{"compound": "CoPd", "space_group": "P-6m2, #187", "expt.": "CoPd (Fm-3m): saturation moment per atom 1.16 μB (extrapolated to 0 K and infinite field, magnetic induction)", "method": "PBEsol", "net magnetic moment [μB/atom]": 1.1}
{"compound": "MgSnZn2O4", "space_group": "P-42m", "method": "PBEsol", "remark": "doubtful", "hole mass (harmonic mean over directions) [m_e]": 1.632}